crystal	space group	system	functional	workfunction [eV]
La2NiGa6	Fm-3m	(111) surface, 20.4 Å film	BEEF-vdW	4.09